At the r2SCAN level, PdHg [P63/mmc] shows a formation energy of -0.14 eV per atom. As measured, PdHg (P4/mmm) has a formation enthalpy of -11.3 kcal/mol.
According to r2SCAN, MgNb2O6 [Pbcn] has a theoretical density of 4.98 g/cm³, a ΔE vs. competing phases of -57 meV per atom and a cohesive energy (E_coh) of 6.51 eV per atom. In the lab, MgNb2O6 (Pbcn) shows a density of 4.99 g/cm³ (magnocolumbite).
According to r2SCAN+rVV10, Ba2HgPdO4 [P4/mmm] has a magnetic moment per atom of 0.00 μB/atom.
At the r2SCAN level, NaY2Mg2AsS4(20-1) surface [C2/m] shows a specific surface energy of 0.59 J/m2.
According to PBEsol, TiNbRu2 [Fm-3m] has a theoretical density of 9.60 g/cm³, a ΔE vs. competing phases of 42 meV per atom and a DOS(EF) of 0.94 per eV per atom.
At the r2SCAN level, Sc3AsSe2(01-12) surface [R-3m] shows a WF of 3.65 eV.
According to r2SCAN, RuSi3 [P63/mmc] has a V/N of 14.2 Å3/atom.
At the r2SCAN level, ZrV(BO3)2 [R-3] shows a theoretical density of 4.26 g/cm³, a ΔE vs. competing phases of 40 meV per atom and a cohesive energy (E_coh) of 6.84 eV per atom.
At the r2SCAN+U level, CoMnCr4O8 [F-43m] shows a formation energy of -2.23 eV per atom.
At the r2SCAN with independent particles and HSE06's gap, at long wavelengths level, rock-salt CsH [Fm-3m] shows an independent-particle birefringence Δn in the long-wavelength limit of 0.000 and a long-wavelength refractive index (IPA) of 1.68. In experiments on it, the refractive index is 1.28 (at 589 nm).
At the r2SCAN level, Ba2Zr7O16 [R-3] (remark: without LO-TO splitting) shows an ω_max(Γ) of 758 cm^-1.
According to Boltzmann transport at a constant relaxation time (r2SCAN's bands fitted to HSE06's, with spin-orbit coupling), ZnGaAlGeN4 [Pc] has a power factor S²σ at optimal electron doping at 600 K for a relaxation time of 10 fs of 5.6 μW/(cm K²), a (S²σ)_max for electron doping along the highest-PF axis (CRTA, τ = 10 fs, T = 600 K) of 6.0 μW/(cm K²), a (S²σ)_max for hole doping (CRTA, τ = 10 fs, T = 600 K) of 38.2 μW/(cm K²), a p-type PF_max (best axis, 600 K, τ = 10 fs) of 44.3 μW/(cm K²), a hole conductivity effective mass at p = 10²¹ cm⁻³ and 600 K of 1.91 mₑ and a p-type Seebeck coefficient S (CRTA, p = 10²¹ cm⁻³, T = 600 K) of 161 μV K⁻¹.